Calculated properties

[LDA] Ti4Nb4Zn in I4/mmm, (100) surface, 9.4 Å film: DOS within ~0.2 eV of E_F = 1.343 states/eV per atom